| Compound | Symmetry | Case | Theory | Remark | Result |
|---|---|---|---|---|---|
| NpAu$_{2}$Si$_{2}$(101) surface | I4/mmm | Au-terminated, with Si beneath | r²SCAN | - | E$_{vac}$ − E$_{F}$ 4.78 eV |
| KCu$_{4}$AsS$_{4}$ | P2$_{1}$ | missing sulfur atom (v$_{S}$), position 2a, x/a = 0.34, y/b = 0.44, z/c = 0.95 | r2SCAN with HSE06 band edges | further charges may be stable | zero-phonon line (ZPL) for electron capture at q = +1 1.39 eV; Franck-Condon shift d$_{FC}$ for capture of an electron by a center of charge +1 0.26 eV; mean phonon energy E$_{ph}$ for capture of an electron by the +1 charge state 19 meV; lower limit of the Huang-Rhys parameter for electron capture at q = +1 13.9; configuration-coordinate crossing-point barrier for electron capture by the +1 charge state 1.22 eV; photoluminescence peak energy for radiative recombination of a conduction-band electron with the defect in charge state +1 1.13 eV |
| β-Si$_{3}$N$_{4}$ | - | titanium incorporated on the silicon sublattice (Ti$_{Si}$), in the growth regime where the defect forms most readily | r2SCAN with HSE06 band edges | - | ΔE$_{f}$(q = 0) with the Fermi energy at the VBM 1.47 eV; ΔE$_{f}$(q = -1) with the Fermi energy at the VBM 5.37 eV; ΔE$_{f}$(q = -2) with the Fermi energy at the VBM 10.80 eV; ΔE$_{f}$(q = -3) with the Fermi energy at the VBM 16.82 eV; ΔE$_{f}$(q = -4) with the Fermi energy at the VBM 22.72 eV |
| Si(CN$_{2}$)$_{2}$ | Pn$\bar{3}$m | hydrogen interstitial (H$_{i}$) | HSE06 | further charges may be stable; The perfect crystal gains by a distortion that a defect or a carrier set off in another calculation, so it is probably unstable at 0 K, and these numbers are for the undistorted form | ε(-1/+1) − E$_{v}$ 2.62 eV; E$_{c}$ − ε(-1/+1) 2.96 eV |
| CaGa2As2 | P63/mmc | (10-11) surface, ending in half a plane of CaGa2 over Ga, from the bulk band edges | r²SCAN | - | IP 3.29 eV |
| Mg$_{3}$MoN$_{4}$ | Pmn2$_{1}$ | molybdenum-on-magnesium antisite defect (Mo$_{Mg}$), 4b (0.25, 0.33, 0.5), μ$_{i}$ set by the competing phases the host would decompose into | r2SCAN with HSE06 band edges | - | defect formation enthalpy with the Fermi energy at midgap 3.29 eV |
| wurtzite HgSe(10$\bar{1}$0) surface | - | HgSe-terminated, with HgSe beneath | r2SCAN+rVV10 | - | outward relaxation of surface Hg atoms relative to the slab center -0.67 angstrom; outward relaxation of surface Se atoms relative to the slab center 0.25 angstrom |
| Ni$_{0.75}$Pd$_{2.25}$B | Pnma | configurationally random alloy | r²SCAN | - | average volume per atom 11.9 Å³/atom |